Calculated properties

pristine (010) facet of Pnma NiSi (smallest lattice constant b), N atom (bonded to 2 C and Zr, and to Si of the surface; one of 2 alike) of intact adsorbed Zr(NMe2)4, coverage 0.44 per nm² / r2SCAN+rVV10 (remark: the thin slab distorts; the surface is metastable, as it has a lower form; partly dissociated, with a bond stretched by over 18%) / shortest N–C bond: 1.47 Å / d_max(N–C): 1.48 Å / N–Zr bond length: 2.44 Å / bond length between adsorbate N and surface Si: 1.84 Å / z coordinate relative to the highest non-hydrogen atom of the slab without adsorbate: 1.9 Å
Ir(111), with a quarter layer of O in fcc hollows (2×2), N atom (bonded to 3 C and Al) of intact adsorbed AlH3(NMe3), coverage 0.98 per nm² / r2SCAN+rVV10 (remark: at best metastable, as a reacted form is lower) / shortest N–C bond: 1.45 Å / d_max(N–C): 1.48 Å / N–Al bond length: 2.08 Å / z coordinate relative to the highest non-hydrogen atom of the slab without adsorbate: 2.9 Å
hydroxylated monoclinic ZrO2(001), with 7.5 bridging OH per nm², N atom (in C8H26HfN4; bonded to 2 C and Hf; one of 2 alike) of reacted Hf(NMe2)4 (turned into C8H26HfN4 (with H2 from the slab, on O)), coverage 0.93 per nm² / r2SCAN+rVV10 (remark: other products may be lower) / shortest N–C bond: 1.44 Å / d_max(N–C): 1.45 Å / N–Hf bond length: 2.08 Å / z coordinate relative to the highest non-hydrogen atom of the slab without adsorbate: 2.8 Å
hydroxylated monoclinic HfO2(-111), with 2.3 terminal OH and 2.3 bridging OH per nm², N atom (in C4H12N2Sb; bonded to 2 C and Sb, and to Hf of the surface; one of 2 alike) of the adsorbed product of the step O-H* + Sb(NMe2)3 → O-Sb(NMe2)2* + HNMe2, coverage 0.76 per nm² / r2SCAN+rVV10 (remark: the product may have lower forms) / shortest N–C bond: 1.48 Å / d_max(N–C): 1.49 Å / N–Sb bond length: 2.16 Å / bond length between adsorbate N and surface Hf: 2.44 Å / z coordinate relative to the highest non-hydrogen atom of the slab without adsorbate: 0.6 Å
hydroxylated β-Ga2O3(010) (5.8 terminal OH/nm², 5.8 bridging OH/nm²), N atom (in C9H17N2Zr; bonded to 2 C and Zr, and to Ga of the surface) of the adsorbed product of the step O-H* + ZrCp(NMe2)3 → O-Zr(C5H5)(NMe2)2* + HNMe2, coverage 0.73 per nm² / r2SCAN+rVV10 (remark: the product may have lower forms) / shortest N–C bond: 1.46 Å / d_max(N–C): 1.47 Å / N–Zr bond length: 2.33 Å / bond length between adsorbate N and surface Ga: 2.11 Å / z coordinate relative to the highest non-hydrogen atom of the slab without adsorbate: 0.4 Å
non-crystalline InGaZnO4 carrying 6.9 OH per nm² of surface, N atom (in C4H12HfN2; bonded to 2 C and Hf, and to Ga of the surface) of the adsorbed product of the step O-H* + O-Hf(NMe2)3* → (O)2Hf(NMe2)2* + HNMe2 (earlier: Hf(NMe2)4 binds at O-H and loses NMe2 as HNMe2), coverage 0.86 per nm² / r2SCAN+rVV10 (remark: one small patch, and a learned potential made the glass; the surface is metastable, as it has a lower form; the product may have lower forms) / shortest N–C bond: 1.47 Å / d_max(N–C): 1.48 Å / N–Hf bond length: 2.75 Å / bond length between adsorbate N and surface Ga: 1.91 Å / z coordinate relative to the highest non-hydrogen atom of the slab without adsorbate: 0.1 Å
hydroxylated anatase TiO2(001) at a terminal OH coverage of 4.7 nm⁻², N atom (in C12H30N3Ti; bonded to 2 C and Ti; one of 3 alike) of the adsorbed product of the step O-H* + Ti(NEt2)4 → O-Ti(NEt2)3* + HNEt2, coverage 0.78 per nm² / r2SCAN+rVV10 (remark: the real surface's full reconstruction is left out; the product may have lower forms) / shortest N–C bond: 1.45 Å / d_max(N–C): 1.47 Å / N–Ti bond length: 1.89 Å / z coordinate relative to the highest non-hydrogen atom of the slab without adsorbate: 3.0 Å
pristine AlN (10-10) facet, N atom (bonded to 2 C and Hf) of intact adsorbed Hf(NMe2)4, coverage 0.59 per nm² / r2SCAN+rVV10 (remark: partly dissociated, with a bond stretched by over 18%) / shortest N–C bond: 1.44 Å / d_max(N–C): 1.45 Å / N–Hf bond length: 2.04 Å / z coordinate relative to the highest non-hydrogen atom of the slab without adsorbate: 3.8 Å